Computed values

With r²SCAN, we obtain for Mg$_{7}$Ag$_{2}$Zn$_{2}$ (Imm2) a permittivity at 633 nm (ε1) of -28 and a permittivity at 633 nm (ε2) of 16.